Computed values

Compound  Method  Remark  Piezoelectric charge coefficient d15 [pC/N]  Piezoelectric charge coefficient d22 [pC/N]  Piezoelectric charge coefficient d31 [pC/N]  Piezoelectric charge coefficient d33 [pC/N]
3R-GaSe  r2SCAN+rVV10 and r2SCAN  signs depend on the cell's orientation  2.1  -2.0  0.0  0.8